Au<sub>4</sub>Ag<sub>2</sub>Pt<sub>3</sub> (#8), (001) face, slab: large
functional: r2SCAN meta-GGA
adsorption energy E<sub>ads</sub> of O at the r2SCAN level: 1.41 eV
ΔE<sub>ads</sub>(OH) at the r²SCAN level: 0.60 eV
r2SCAN adsorption energy of O relative to that of OH: 0.82 eV

Os<sub>3</sub>Mn<sub>2</sub>Si (#63), (010) face
functional: r2SCAN meta-GGA
adsorption energy E<sub>ads</sub> of O at the r2SCAN level: -0.40 eV
adsorption energy E<sub>ads</sub> of N at the r2SCAN level: -1.07 eV
r²SCAN adsorption energy difference ΔE_N* − ΔE_O*: -0.67 eV

Sc<sub>3</sub>ON<sub>2</sub> (#71), (001) face
functional: r2SCAN meta-GGA
adsorption energy E<sub>ads</sub> of O at the r2SCAN level: -1.02 eV

Mn3Fe3Si2 (R3m), (11-20) surface
functional: r2SCAN meta-GGA
adsorption energy E<sub>ads</sub> of O at the r2SCAN level: -1.20 eV
adsorption energy E<sub>ads</sub> of N at the r2SCAN level: -0.88 eV
r²SCAN adsorption energy difference ΔE_N* − ΔE_O*: 0.33 eV

ZnCo<sub>2</sub> (#139), (001) face
functional: r2SCAN meta-GGA
adsorption energy E<sub>ads</sub> of O at the r2SCAN level: -0.64 eV

GaPt<sub>3</sub>Fe<sub>4</sub> (#139), (101) face, slab: large
functional: r2SCAN meta-GGA
adsorption energy E<sub>ads</sub> of O at the r2SCAN level: -0.47 eV

Sc13Zr2N16 (I4/mmm), (100) surface, slab: large
functional: r2SCAN meta-GGA
adsorption energy E<sub>ads</sub> of O at the r2SCAN level: 0.52 eV

ZnCo<sub>5</sub>GeSi (#59), (001) face, slab: large
functional: r2SCAN meta-GGA
adsorption energy E<sub>ads</sub> of O at the r2SCAN level: 0.10 eV